DFT results

Compound, Space group, System, Method, Remark, Result
Hf2Pd2SnSb, P-4m2, -, r2SCAN+rVV10, -, volume 21 Å³ per atom
Hf8Cd2Al2N5, "P3m1, No. 156", -, r2SCAN meta-GGA, -, density 11.39 g/cm³; cohesive energy 6.19 eV/atom; states at Fermi level 0.299 per eV per atom
calcite calcium carbonate (10-14) surface, -, -, r2SCAN meta-GGA, -, ionization potential 6.2 eV
MgTiN2 (010) surface, "Pmc2_1, No. 26", -, r2SCAN meta-GGA, -, surface energy 1.1 J/m²
MgV6Cu7 (001) surface, "C2/m, No. 12", -, RPBE, -, adsorption energy of whole CO2 in RPBE -0.26 eV
Cu3Zn2SbO6, "C2/m, No. 12", -, evGW0 from r2SCAN, -, least direct gap by evGW0 1.97 eV
V3WRe4OsAl, "I4/mmm, No. 139", -, r2SCAN meta-GGA, -, bulk modulus 303 GPa
HgCd3Te2Se2, Pmn21, -, HSE06 hybrid DFT, -, calculated least direct gap 1.01 eV; calculated band gap with spin-orbit coupling 0.81 eV
Y6Pd16Ga7, "Fm-3m, No. 225", -, r2SCAN meta-GGA, -, volume 17 Å³ per atom
WCo7, "P-6m2, No. 187", -, r2SCAN meta-GGA, -, energy of formation 0.2 eV per atom
Mg26SnSe27, "Fm-3m, No. 225", -, HSEsol, -, calculated band gap with spin-orbit coupling 2.16 eV; density 4.37 g/cm³; energy above competing phases 10 meV/atom
SnGe8 (10-11) surface, "P-3, No. 147", -, r2SCAN+rVV10, -, surface energy 1.3 J/m²
Ca2Sn, Pnma, -, r2SCAN meta-GGA, -, net moment 0.0 μB per atom
Mg3ZnTe4, I-42m, -, HSE06 hybrid DFT, -, calculated band gap 2.9 eV
zinc sulphate, "Pnma, No. 62", -, HSE06 hybrid DFT, -, calculated band gap 6.2 eV
Nd3Y2Ge3 (11-22) surface, "P6_3/mcm, No. 193", -, r2SCAN meta-GGA, -, work function 3.2 eV
ZrRuSb (100) surface, "F-43m, No. 216", -, r2SCAN meta-GGA, -, surface energy 1.4 J/m²
Ti5Ag4, "P3m1, No. 156", -, r2SCAN meta-GGA, -, shear modulus 34 GPa; Young's modulus 91 GPa
CsSiTe2, I-42m, -, r2SCAN meta-GGA, -, energy of formation -0.6 eV per atom
Li2SiS3, "Cmc2_1, No. 36", -, r2SCAN+rVV10, -, shear modulus 19 GPa; Young's modulus 49 GPa
Ba2ZrWO6, "Fm-3m, No. 225", -, r2SCAN meta-GGA, -, shear modulus 88 GPa; Young's modulus 227 GPa
Hf2NbCo3, "R-3m, No. 166", -, r2SCAN meta-GGA, -, energy of formation -0.2 eV per atom
RaBaAs, "R3m, No. 160", -, r2SCAN+rVV10, -, energy of formation -1.0 eV per atom
BaCN2, R-3m, (11-26) surface, r2SCAN+rVV10, -, surface energy 0.3 J/m²
Li8Sr2Al2Sb2Se5, "R-3m, No. 166", -, r2SCAN meta-GGA, -, shear modulus 29 GPa; Young's modulus 70 GPa
In2Ga13RhO24, "P1, No. 1", -, r2SCANh, -, volume 11 Å³ per atom
In5O5(OH)Cl4, "P2_1/m, No. 11", -, G0W0@r2SCAN (with r2SCAN's spin-orbit coupling added), -, calculated least direct gap by G0W0 with spin-orbit coupling 4.09 eV; calculated excess of the least direct gap over the band gap by G0W0 with spin-orbit coupling 0.35 eV
Ca8Ga12O25(O2), R3m, (10-10) surface, r2SCAN meta-GGA, -, surface energy 1.1 J/m²
NiZrTe2, "P3m1, No. 156", -, r2SCAN+rVV10, -, density 7.19 g/cm³; cohesive energy 4.71 eV/atom
La4Ge2N, I4/mmm, -, r2SCAN meta-GGA, -, net moment 0.0 μB per atom
Y6Ge2SiS14, "P3, No. 143", -, HSE06 hybrid DFT, -, calculated least direct gap 2.08 eV; calculated band gap with spin-orbit coupling 1.97 eV
BiSc2SbO8 (010) surface, "Imm2, No. 44", -, "HSE06, as a correction to r2SCAN+rVV10", about 0.5 eV more on a face of like energy, ionisation energy by HSE06 8.63 eV; electron affinity by HSE06 6.81 eV